Computed values

* TaN/o-HfO₂/TaN stack in short circuit ((001)-oriented Pca2_1 film, Ta-terminated (111) electrodes), thickness: 8 cation planes, electrodes: TaN (B1) strained to the film, model: abrupt single-domain, P reference: cubic fluorite: TASK on r²SCAN+rVV10 geometries (remark: not checked against measurements; an electrode reconstructed) out-of-plane electric field in the film (negative if it opposes the polarization) 4.2 MV/cm
* separation of gas-phase Cu(NH₃) into neutral Cu and NH₃ fragments: ωB97M-V//ωB97X-D3(BJ) (remark: not checked against measurements) bond dissociation energy at 0 K 0.52 eV
* free-standing (001) slab of polar orthorhombic (Pca21) Hf₀.₅Zr₀.₅O₂ with 6 cation layers, polar along c, alternating Hf/Zr cation planes, 26 Å² surface cell with 1 O per face exchanged for 2 F each, faces named after the polarization direction as cut: HSE06 on r²SCAN+rVV10 geometries (remark: not checked against measurements; the film left that phase as it relaxed, and what it became depends on the search; rough, as the bare film leaves this phase) energy change from the bare film (per O replaced by 2 F, taking up HF and giving off H2O, negative if favorable) -2.483 eV
* ionizing electron–GaH₂(NiPr₂) collision in the gas phase that yields the GaH₂ cation, a neutral NiPr₂ fragment and 2 free electrons: r²SCAN-D4//ωB97X-D3(BJ) (remark: not checked against measurements) thermochemical threshold energy at 0 K 10.31 eV
* adlayer of RuCp on Ru/Si-terminated CsCl-type RuSi(110), slab area 1.7 × 10⁻¹⁴ cm² per cell: RPBE//rev-vdW-DF2 (remark: not checked against measurements) mean formation energy per adsorbate (4.1 per nm², against Ru(s), CH4(g) and H2(g)) 7.29 eV
* elementary step CH₂C(C)NH₂* + * → CHC(C)NH₂* + H* on Co(0001): rev-vdW-DF2 (remark: not checked against measurements) reaction energy (each species adsorbed separately) -0.10 eV
* reaction AsCl₂Br⁺(g) → AsClBr⁺(g) + Cl(g): ωB97M-V//ωB97X-D3(BJ) (remark: not checked against measurements) dissociation energy at 0 K 1.49 eV
* amorphous InGaZnO4 of low density (4.75 g/cm³), In atom (neighbours O at 2.05, 2.05, 2.11, 2.17 and 2.38 Å; nearest metal In at 3.16 Å; 3.01 Å from the defect) at an O vacancy (charge +1; the missing O was bonded to 3 In; nearest metals In at 2.2 Å, In at 2.3 Å, In at 3.0 Å, Zn at 3.2 Å and In at 3.7 Å): HSE06 on r²SCAN geometries (remark: not checked against measurements; a learned potential made the glass; this method's Ga and In couplings were 30 to 70% too small in two measured radicals; the isotropic part lacks core polarization; this form is never the stable one in HSE06) isotropic ¹¹⁵In hyperfine coupling 243 MHz, principal ¹¹⁵In hyperfine value (smallest in size) 242 MHz, principal ¹¹⁵In hyperfine value (middle in size) 243 MHz, principal ¹¹⁵In hyperfine value (largest in size) 245 MHz
* amorphous hydrogenated silicon nitride (SiN:H) with 20 atomic percent hydrogen (simulation cell Si₄₄N₆₂H₂₆), reaction Si-N + CH3OH → Si-OCH3 + H-N of one molecule with one Si-N bond, at one 1.79 Å bond picked for a low transition state, with the attacked Si bonded to 1 H and 3 N, and the leaving N to 1 H and 2 Si at angles of 119° and 126° to the bond: transition-state theory on r²SCAN+rVV10 (remark: not checked against measurements; the glass is a bond-switching model; no tunnelling or back reaction) log10 of the prefactor in s⁻¹ (including the zero-point term, 25 °C) 14.4, log10 of the rate constant in s⁻¹ (once the molecule is beside the bond, 400 °C) 10.8, log10 of the prefactor in s⁻¹ (including the zero-point term, 400 °C) 13.6, log10 of the rate constant in s⁻¹ (once the molecule is beside the bond, 900 °C) 11.8, log10 of the prefactor in s⁻¹ (including the zero-point term, 900 °C) 13.4
* CoAl(110) slab with one Sb atom substituted at the Al site 2.1 Å below its Al/Co-terminated surface: rev-vdW-DF2 height of Sb above the clean surface's top atoms -2.04 Å, displacement of Sb from the lattice site 0.08 Å, distance from Sb to the nearest Co 2.43 Å, distance from Sb to the nearest Al 2.90 Å, Bader charge of Sb 0.11 e, largest displacement of a host atom 0.18 Å
* InGaZnO4 (R3m) with Al on 6.25% of the Ga sites (7.7×10²⁰ cm⁻³), crystal with Ga and Zn in separate layers, periodic array of neutral dopants, at the undoped r2SCAN lattice, no spin-orbit coupling: LAK on r²SCAN geometries (remark: not checked against measurements) number of free carriers per dopant in the host's bands 0.00
* an O vacancy with added NH near the interface of amorphous SiO2 on amorphous InGaZnO4 (model 2), 1.7 Å into the amorphous SiO2 from interface 1: HSE (remark: one site in one model; a metastable level; this method missed its lab check) transition level above valence band of amorphous InGaZnO4 (+2/+1) 1.04 eV, transition level above valence band of amorphous InGaZnO4 (+1/0) 0.40 eV
* unsupported (112) nanosheet comprising 8 cationic layers of t-HfO₂ (P42/nmc), indices based on a 3.6 × 3.6 × 5.2 Å unit cell, F substituted for 2 O per 36 Å² on each face, 2 F per O removed: r²SCAN+rVV10 (remark: not checked against measurements; it may have no barrier to the lower form; only metastable) spacing between cation layers 1 and 2 (counted from the face with the higher vacuum level) 1.710 Å, spacing between cation layers 2 and 3 (counted from the face with the higher vacuum level) 1.894 Å, spacing between cation layers 3 and 4 (counted from the face with the higher vacuum level) 1.794 Å, spacing between cation layers 4 and 5 (counted from the face with the higher vacuum level) 1.841 Å, spacing between cation layers 5 and 6 (counted from the face with the higher vacuum level) 1.793 Å, spacing between cation layers 6 and 7 (counted from the face with the higher vacuum level) 1.907 Å
* alpha-quartz O₂Si in P3₂21, Nᵢ defect, charge 0, spin 1/2, about C1 symmetry, nucleus: Si with 3 O at 1.60 to 1.61 Å and 1 N at 1.74 Å, 2.41 Å from the atom with the most spin: HSE (remark: the isotropic part lacks core polarization) isotropic ²⁹Si hyperfine coupling a 17.0 MHz, axial ²⁹Si hyperfine coupling b (A∥ = a + 2b) 0.95 MHz
* SbF₃ (solid), molecular crystal, space group Ama2, 2 formula units per primitive cell: r²SCAN+rVV10//rev-vdW-DF2 (remark: the same calculation in rev-vdW-DF2 missed its lab check on differences between like compounds; the crystal's bond lengths may be wrong, to judge by measurements) static sublimation energy (no vibrations) 124.2 kJ/mol, sublimation enthalpy at 298 K 120.8 kJ/mol
* gas-phase reaction InMe2(OPh) → InMe2 + OPh: ωB97M(2)//PBE0-D3(BJ) (remark: not checked against measurements) bond dissociation enthalpy at 298 K 290.8 kJ/mol